Computed values

- EuIr4In2Ge4 [I-42m]: Boltzmann equation in r2SCAN relative coherence contribution to the lattice thermal conductivity at room temperature (BTE, r2SCAN) 4.71 %, mean fractional phonon linewidth ⟨Γ/ω⟩ at room temperature from r²SCAN 1.8 %
- CdZn3O4 [P3m1]: Boltzmann equation in r2SCAN relative coherence contribution to the lattice thermal conductivity at room temperature (BTE, r2SCAN) 1.00 %, ratio of κ_L in the most conductive direction to that in the least conductive at room temperature (Boltzmann transport, r²SCAN) 2.22, κ_lat along the lowest-conductivity axis (T = 300 K, BTE, r²SCAN) 6.96 W m⁻¹ K⁻¹, mean ratio of phonon line width to phonon frequency at room temperature (DFT-BTE, r2SCAN) 1.30 %, mean κ_lat at room temperature obtained by solving the phonon Boltzmann equation with r2SCAN force constants 12.65 W m⁻¹ K⁻¹, average lattice thermal conductivity at room temperature for a grain size of 20 nm (r2SCAN) 5.1 W m⁻¹ K⁻¹
- Sc2O2S [P6_3/mmc]: Boltzmann equation in r2SCAN+rVV10 relative coherence contribution to the lattice thermal conductivity at room temperature (BTE, r2SCAN) 1.54 %, ratio of κ_L in the most conductive direction to that in the least conductive at room temperature (Boltzmann transport, r²SCAN) 1.46, κ_lat along the lowest-conductivity axis (T = 300 K, BTE, r²SCAN) 12.74 W m⁻¹ K⁻¹, mean ratio of phonon line width to phonon frequency at room temperature (DFT-BTE, r2SCAN) 0.95 %, mean κ_lat at room temperature obtained by solving the phonon Boltzmann equation with r2SCAN force constants 16.64 W m⁻¹ K⁻¹
- ikunolite (Bi4S3) [R-3m]: Boltzmann equation in r2SCAN+D4 relative coherence contribution to the lattice thermal conductivity at room temperature (BTE, r2SCAN) 14.00 %, mean phonon Γ/ω (r2SCAN+vdW, 300 K) 5.4 %